Calculated properties

ferroelectric Pca2_1 Hf0.5Zr0.5O2(111) film sandwiched between Ru(0001) electrodes under short-circuit conditions, 6 cation planes thick, ordered alloy, hcp Ru strained to fit the film, abrupt single-domain model, polarization counted from cubic fluorite, with Zr in place of all the outermost cations at its top interface, polarized toward the top interface, planes counted from the interface that the polarization points away from by r2SCAN+rVV10 (remark: not checked against measurements) → mean cation Bader charge in cation plane 1 2.57 e, mean cation Bader charge in cation plane 2 2.67 e, mean cation Bader charge in cation plane 3 2.67 e, mean cation Bader charge in cation plane 4 2.67 e, mean cation Bader charge in cation plane 5 2.67 e, mean cation Bader charge in cation plane 6 2.52 e
short-circuited Rh(111)/Hf0.5Zr0.5O2(111)/Rh(111) capacitor with the film in the ferroelectric Pca2_1 phase, 6 cation planes thick, ordered alloy, fcc Rh strained to fit the film, abrupt single-domain model, polarization counted from cubic fluorite, polarized from bottom to top, with one O vacancy just above cation plane 1 from the bottom (by its place in the cubic fluorite), on a site that is threefold in the bulk, one per 45 Å², neutral cell, planes counted from the interface that the polarization points away from by r2SCAN+rVV10 (remark: not checked against measurements; the vacancy moved to another sort of site, and these values are for that one) → mean cation Bader charge in cation plane 1 2.52 e, mean cation Bader charge in cation plane 2 2.67 e, mean cation Bader charge in cation plane 3 2.67 e, mean cation Bader charge in cation plane 4 2.67 e, mean cation Bader charge in cation plane 5 2.67 e, mean cation Bader charge in cation plane 6 2.54 e
slab of hexagonal wurtzite Al0.67Sc0.33N(0001) in contact on both sides with the (0001) surface of short-circuited ruthenium electrodes, 8 cation planes thick, ordered alloy with zigzag chains of the rarer cation, hcp Ru strained to fit the film, abrupt single-domain model, with 1/3 N removed for each outermost cation at its top interface, polarized away from the top interface, planes counted from the interface that the polarization points away from by r2SCAN+rVV10 (remark: not checked against measurements) → mean cation Bader charge in cation plane 1 2.03 e, mean cation Bader charge in cation plane 2 2.23 e, mean cation Bader charge in cation plane 3 2.23 e, mean cation Bader charge in cation plane 4 2.23 e, mean cation Bader charge in cation plane 5 2.23 e, mean cation Bader charge in cation plane 6 2.23 e
a shorted capacitor of wurtzite Al0.67Sc0.33N (0001) on Pt(111) and under Au(111), 8 cation planes thick, ordered alloy with zigzag chains of the rarer cation, fcc Pt and fcc Au strained to fit the film, abrupt single-domain model, polarized toward the top interface, planes counted from the interface that the polarization points away from by r2SCAN+rVV10 (remark: not checked against measurements) → mean cation Bader charge in cation plane 1 2.24 e, mean cation Bader charge in cation plane 2 2.24 e, mean cation Bader charge in cation plane 3 2.24 e, mean cation Bader charge in cation plane 4 2.24 e, mean cation Bader charge in cation plane 5 2.24 e, mean cation Bader charge in cation plane 6 2.24 e
ferroelectric Pca2_1 Hf0.5Zr0.5O2(001) film sandwiched between N-terminated TiN(111) electrodes under short-circuit conditions, 8 cation planes thick, ordered alloy, rock-salt TiN strained to fit the film, abrupt single-domain model, polarization counted from cubic fluorite, with 1/2 O removed for each outermost cation at its top interface, polarized away from the top interface, planes counted from the interface that the polarization points away from by r2SCAN+rVV10 (remark: not checked against measurements) → mean cation Bader charge in cation plane 1 2.60 e, mean cation Bader charge in cation plane 2 2.66 e, mean cation Bader charge in cation plane 3 2.66 e, mean cation Bader charge in cation plane 4 2.66 e, mean cation Bader charge in cation plane 5 2.67 e, mean cation Bader charge in cation plane 6 2.67 e
a shorted capacitor of wurtzite Al0.67Sc0.33N (0001) between Al(111) electrodes, 8 cation planes thick, ordered alloy with zigzag chains of the rarer cation, fcc Al strained to fit the film, abrupt single-domain model, polarized from bottom to top, with one N vacancy in the layer of cation plane 2 from the bottom, one per 55 Å², neutral cell, planes counted from the interface that the polarization points away from by r2SCAN+rVV10 (remark: not checked against measurements; an electrode reconstructed) → mean cation Bader charge in cation plane 1 2.19 e, mean cation Bader charge in cation plane 2 1.98 e, mean cation Bader charge in cation plane 3 2.22 e, mean cation Bader charge in cation plane 4 2.22 e, mean cation Bader charge in cation plane 5 2.23 e, mean cation Bader charge in cation plane 6 2.23 e
a shorted capacitor of wurtzite Al0.67Sc0.33N (0001) between Mo(110) electrodes, 8 cation planes thick, ordered alloy with zigzag chains of the rarer cation, at +2% biaxial strain, bcc Mo strained to fit the film, abrupt single-domain model, planes counted from the interface that the polarization points away from by r2SCAN+rVV10 (remark: not checked against measurements; the electrode is strained by up to 5.7%) → mean cation Bader charge in cation plane 1 2.18 e, mean cation Bader charge in cation plane 2 2.23 e, mean cation Bader charge in cation plane 3 2.23 e, mean cation Bader charge in cation plane 4 2.23 e, mean cation Bader charge in cation plane 5 2.23 e, mean cation Bader charge in cation plane 6 2.23 e
a shorted capacitor of polar (Pca21) Hf0.5Zr0.5O2 (001) between W(110) electrodes, 8 cation planes thick, ordered alloy, bcc W strained to fit the film, abrupt single-domain model, polarization counted from cubic fluorite, with V in place of all the outermost cations and 1/2 O added for each outermost cation at its top interface, polarized toward the top interface, planes counted from the interface that the polarization points away from by r2SCAN+rVV10 (remark: not checked against measurements) → mean cation Bader charge in cation plane 1 2.46 e, mean cation Bader charge in cation plane 2 2.67 e, mean cation Bader charge in cation plane 3 2.67 e, mean cation Bader charge in cation plane 4 2.67 e, mean cation Bader charge in cation plane 5 2.67 e, mean cation Bader charge in cation plane 6 2.67 e